Calculated properties

With optB86b-vdW, we obtain for trigonal Se8Ta5 (No. 164) a volumetric mass density of 9.42 g cm⁻³, an E_hull (compound itself excluded from the hull) of 144 meV/atom and a DOS at E_F of 0.62 per eV per atom.
Calculations on cubic Al2CuNi (No. 225) with r²SCAN yield a volumetric mass density of 5.99 g cm⁻³, an E_hull (compound itself excluded from the hull) of 24 meV/atom, an E_coh of 4.40 eV/atom and a DOS at E_F of 0.22 per eV per atom.